Simulation summary

Crystal & Symmetry & Theory & Remark & Formation energy referenced to the P4/nmm phases of MgGaN and MgGaP [meV/atom] \\
\hline
Ga$_4$Mg$_4$PN$_3$ & I4mm, no. 107 & PBEsol & doubtful: the cell and its end members may not have kept one structure & 102.8 \\
Ga$_2$Mg$_2$PN & Imma, no. 74 & HSE06 & doubtful: the cell and its end members may not have kept one structure & 117.0 \\
Ga$_4$Mg$_4$P$_3$N & I4mm, no. 107 & HSE06 & doubtful: the cell and its end members may not have kept one structure & 73.24 \\